Computed values

compound & symmetry & case & method & remark & result \\
\hline
In3Ga2Al2As7 & R3m & +0.5% biaxial strain in the (0001) plane & PET-OMat-S (machine-learned potential) & - & strain energy per atom 0.466 meV/atom; average in-plane stress (tensile positive) 0.578 GPa \\
lanthanum silver oxysulfide & P3m1 & strained +2.25% in shear between [1-100] and [0001] & PBE+D3(BJ) & - & strain energy per atom 0.227 meV/atom; stress in shear 0.139 GPa \\
Sn4S7Se & Pm & -3% uniaxial strain along [100] & PBE+D3(BJ) & - & strain energy per atom 7.533 meV/atom; uniaxial normal stress (compression negative) -3.482 GPa \\
Ag2CuAl2 & Immm & (001) plane strained biaxially by +1%, remaining dimensions unchanged & PET-MAD-S 1.6 (machine-learned potential) & - & strain energy per atom 1.810 meV/atom; average in-plane stress (tensile positive) 1.867 GPa \\
arsenic triselenide & - & isolated sheet, uniaxial ε = -0.8% along the shortest lattice translation & PET-MAD-S 1.6 (machine-learned potential) & doubtful: it relaxed to a cell whose proportions differ from the given one's by over 8% & strain energy per atom 0.077 meV/atom; uniaxial membrane stress (negative in compression) -0.056 N/m \\
BaPbHf2O6 & P4/mmm & strained +5.4% in shear between [100] and [001] & DFT-PBEsol & - & strain energy per atom 10.30 meV/atom; stress in shear 4.365 GPa \\
Th2CeO6 & Immm & +1.6% [001] uniaxial strain, lateral dimensions fixed & MACE-MPA-0 (machine-learned potential) & - & strain energy per atom 3.239 meV/atom; uniaxial normal stress (compression negative) 4.434 GPa \\
tetragonal perovskite lead titanate & - & under biaxial strain of -1% in the (001) plane & PET-OMat-S (machine-learned potential) & - & strain energy per atom 1.464 meV/atom; average in-plane stress (tensile positive) -1.674 GPa \\